{"formula": "SiO2 on Si(001) (model 3)", "case": "O dangling bond (backed by one Si) (charge -1; 5.5 Å into the amorphous SiO2 from the interface; nearest its centre are O at 0.0 Å, Si at 1.5 Å and O at 2.7 Å) in a stack", "xc": "PBEsol on HSE06 geometries", "remark": "atoms' shifts narrowly missed their lab check; one small model of the interface", "initial-state Si 2p binding-energy shift caused by the defect (one atom 3.6 Å from the defect's centre) [eV]": -0.91, "initial-state Si 2p binding-energy shift caused by the defect (one atom 3.8 Å from the defect's centre) [eV]": -0.84, "initial-state O 1s binding-energy shift caused by the defect (one atom 3.9 Å from the defect's centre) [eV]": -0.77, "initial-state O 1s binding-energy shift caused by the defect (one atom 4.0 Å from the defect's centre) [eV]": -0.67, "initial-state O 1s binding-energy shift caused by the defect (one atom 4.2 Å from the defect's centre) [eV]": -0.76}
{"formula": "alpha-quartz silica", "sg": "P3221", "case": "defect pair of a missing Si atom and O-site F, charge state -3", "xc": "r2SCAN meta-GGA", "remark": "such values missed their lab check; an unsure alignment", "initial-state O 1s binding-energy shift from the perfect crystal (one atom 0.8 Å from the defect's centre) [eV]": -2.47, "initial-state O 1s binding-energy shift from the perfect crystal (one atom 2.0 Å from the defect's centre) [eV]": -2.38, "initial-state O 1s binding-energy shift from the perfect crystal (one atom 2.5 Å from the defect's centre) [eV]": -3.65, "initial-state O 1s binding-energy shift from the perfect crystal (one atom 2.6 Å from the defect's centre) [eV]": -2.27, "initial-state O 1s binding-energy shift from the perfect crystal (one atom 2.9 Å from the defect's centre) [eV]": -2.17, "initial-state O 1s binding-energy shift from the perfect crystal (one atom 3.0 Å from the defect's centre, the lower in value of 2 sorts there) [eV]": -5.68}